hexagonal wurtzite Al0.86Sc0.14N(0001) slab between the V-terminated (111) surfaces of two VN electrodes shorted together, t_FE = 8 cation layers, ordered alloy (minority-cation zigzag chains), B1-VN strained to match the FE, single domain, abrupt electrode/FE interfaces by LDA on r²SCAN+rVV10 geometries (remark: the same calculation in r2SCAN+rVV10 missed its lab check; includes any change in the interface's bonding) => change in the electron barrier on polarization switching (pointing away from the electrode minus toward it) -0.82 eV
a shorted capacitor of wurtzite Ga0.67Sc0.33N (0001) between Ag(111) electrodes, 8 cation planes thick, ordered alloy with zigzag chains of the rarer cation, fcc Ag strained to fit the film, abrupt single-domain model by PBEsol with a finer k-mesh on r²SCAN+rVV10 geometries (remark: the same calculation in r2SCAN+rVV10 missed its lab check; includes any change in the interface's bonding) => change in the electron barrier on polarization switching (pointing away from the electrode minus toward it) 0.70 eV
ferroelectric o-phase (Pca21) Hf0.5Zr0.5O2 (001) layer between two grounded Mo (110) contacts, 8 cation planes thick, ordered alloy, bcc Mo strained to fit the film, abrupt single-domain model, polarization counted from cubic fluorite, with 1/2 O removed and 1/2 N added for each outermost cation at its top interface, at the top electrode by RPBE on r²SCAN+rVV10 geometries (remark: the same calculation in r2SCAN+rVV10 missed its lab check; includes any change in the interface's bonding) => change in the electron barrier on polarization switching (pointing away from the electrode minus toward it) 0.01 eV
ferroelectric o-phase (Pca21) HfO2 (001) layer between two grounded Al (111) contacts, film: 8 cation layers, single domain, electrodes: FCC Al strained to film, interfaces: abrupt, polarization reference: cubic fluorite by RPBE on r²SCAN+rVV10 geometries (remark: the same calculation in r2SCAN+rVV10 missed its lab check; the electrode is strained by up to 7.3%; includes any change in the interface's bonding) => change in the electron barrier on polarization switching (pointing away from the electrode minus toward it) -0.19 eV